Compound; Space group; Method; Energy of formation [eV/atom]
orthorhombic Cr₂NiRh₆; Fmmm; r2SCAN; -0.1
tetragonal Al₂Cu₄VZn; P4/mmm; r2SCAN; -0.2
trigonal ordered Hf₀.₂Ti₀.₈Se₂; P3̄m1; r²SCAN+rVV10; -1.3
tetragonal CrNiRh₂; I4/mmm; r2SCAN; -0.1
monoclinic BeHO₅Pu; C2/c; r2SCAN; -2.1
monoclinic Cl₅KPu; C2/c; r²SCAN+U; -2.1
SrZnOTe; Pnma; r2SCAN; -1.8
monoclinic BClGd₄O₇; P2₁/c; r2SCAN; -3.5
Mo2Ni6Rh; C2/m; r2SCAN; -0.1
tetragonal ErOs₂Si₂; I4/mmm; r2SCAN; -0.8
Sc2Mg2Pd; I4/mmm; r2SCAN; -0.4
NbWAl6; P4/mmm; r2SCAN; -0.3
Hg2IrBr8; C2/m; r²SCAN+rVV10; -0.4
monoclinic Cl₆CsK₂Mn; P2₁/c; r²SCAN+U+rVV10; -1.9
Sr2W3O10; C2/m; r²SCAN+U; -2.6
rhombohedral Ca₄InMg₃; R3̄m; r2SCAN; -0.2
monoclinic F₈MnZn₃; Cm; r²SCAN+U; -2.6
orthorhombic Co₂InSc₈; Imm2; r2SCAN; -0.2
Co6Zn2CN; P4/mmm; r2SCAN; 0.0
ZrRuZn4; F-43m; r2SCAN; -0.4
rhombohedral CdI₈Na₃Rb₃; R3̄m; r²SCAN+rVV10; -1.4
CaAl2SiN4; Pmn21; r2SCAN; -1.5
triclinic BBaF₆Rb; P1; r2SCAN; -3.5
monoclinic Br₅CsNaNp; C2/c; r²SCAN+U; -1.9